Calculated properties

pyrochlore lutetium titanate / DFT (r2SCAN) / average electronic part of the relative permittivity 5.474 / n_∞ (orientational average) 2.340 / refractive index difference n_e − n_o 0.000
La₂CF₂ in P-3m1 / DFT (PBEsol) (remark: doubtful) / average electronic part of the relative permittivity 7.796 / mean phonon thermal conductivity κ_ph at a temperature of 300 K 2.446 W/m·K / lattice thermal conductivity κ_⊥ (normal to c) at 300 K 2.711 W/m·K / phonon thermal conductivity along the c-axis at 300 K 1.914 W/m·K / orientation-averaged phonon thermal conductivity at 300 K for isotopically pure material 2.446 W/m·K / n_∞ (orientational average) 2.792
Ba2GaO3Br in P4/nmm, on the lattice of Ba2InO3Br / GAM / average electronic part of the relative permittivity 4.375 / n_∞ (orientational average) 2.092 / refractive index difference n_e − n_o -0.114
MgPbSSe in P-6m2 / DFT (LDA) (remark: doubtful) / average electronic part of the relative permittivity 10.85 / n_∞ (orientational average) 3.294
silver thiogallate in C2/m / DFT (PBEsol) (remark: doubtful: it relaxed to a cell whose proportions differ from the given one's by over 8%) / average electronic part of the relative permittivity 8.618 / n_∞ (orientational average) 2.936; vs measured: AgGaS2 (chalcopyrite, I-42d): electronic permittivity 5.7, refractive index 2.4
Tl₄Hg₂Cl₃F in C222 / DFT (r2SCAN) / average electronic part of the relative permittivity 4.321 / n_∞ (orientational average) 2.079
Mg3Cd2HgTe6 in P3m1 / DFT (PBEsol) (remark: doubtful: two programs disagree under PBEsol) / average electronic part of the relative permittivity 8.422 / lattice thermal conductivity κ_⊥ (normal to c) at 300 K 2.807 W/m·K / n_∞ (orientational average) 2.902
Ba4PBr5 in Immm / DFT (r2SCAN) / average electronic part of the relative permittivity 3.664 / n_∞ (orientational average) 1.914
CaPb4Se4S in I4/m / DFT (PBEsol) (remark: doubtful) / average electronic part of the relative permittivity 15.96 / n_∞ (orientational average) 3.995
K₆B₂Sb₃As in P1 / DFT (PBEsol) / average electronic part of the relative permittivity 5.537 / n_∞ (orientational average) 2.353
MgAg2TiSe4 in I-4 / SOGGA / average electronic part of the relative permittivity 8.964 / n_∞ (orientational average) 2.994
strontium carbonate in P2₁/m / DFT (PBEsol) / average electronic part of the relative permittivity 2.792 / n_∞ (orientational average) 1.671; vs measured: SrCO3 (aragonite type, Pnma): refractive index 1.62 (average over the principal directions)
Tl₂PdF₆ in Fm-3m / DFT (LDA) / average electronic part of the relative permittivity 3.150 / n_∞ (orientational average) 1.775 / refractive index difference n_e − n_o 0.000
Sr3La4O9 in R32 / r²SCAN+D4 / average electronic part of the relative permittivity 3.803 / n_∞ (orientational average) 1.950 / refractive index difference n_e − n_o -0.004
Li2AgAuS2 in C2/m / DFT (r2SCAN) / average electronic part of the relative permittivity 5.562 / n_∞ (orientational average) 2.358
LiNa₅O₆ in Cm / DFT (r2SCAN) / average electronic part of the relative permittivity 2.357 / n_∞ (orientational average) 1.535
Zn₃HgMgS₅ in R3m / DFT (PBEsol) (remark: doubtful) / average electronic part of the relative permittivity 6.395 / mean phonon thermal conductivity κ_ph at a temperature of 300 K 3.559 W/m·K / lattice thermal conductivity κ_⊥ (normal to c) at 300 K 4.776 W/m·K / orientation-averaged phonon thermal conductivity at 300 K for isotopically pure material 3.705 W/m·K / n_∞ (orientational average) 2.529
Ba₂Sb₂Se₅ in P2₁/c / DFT (PBEsol) (remark: doubtful) / average electronic part of the relative permittivity 10.00 / n_∞ (orientational average) 3.162
ZnCdMg₂O₄ in P-4m2, uniaxial strain ∥ [001]: +1% / DFT (PBEsol) (remark: doubtful) / average electronic part of the relative permittivity 4.196 / n_∞ (orientational average) 2.049
GaAgCaTe₃ in Cm / HLE16 (remark: doubtful) / average electronic part of the relative permittivity 5.834 / n_∞ (orientational average) 2.415
SnThLi₂Se₄ in P2/m, under biaxial strain of -3% in the (001) plane, other dimensions fixed / DFT (r2SCAN) (remark: doubtful) / average electronic part of the relative permittivity 8.325 / n_∞ (orientational average) 2.885
Cs6H4IBr in C2/m / HLE16 / average electronic part of the relative permittivity 2.368 / n_∞ (orientational average) 1.539
Rb4BeP2 in R-3m / DFT (PBEsol) (remark: doubtful) / average electronic part of the relative permittivity 4.545 / n_∞ (orientational average) 2.132
Ca₈BaAs₅P in P1 / DFT (PBEsol) / average electronic part of the relative permittivity 7.796 / n_∞ (orientational average) 2.792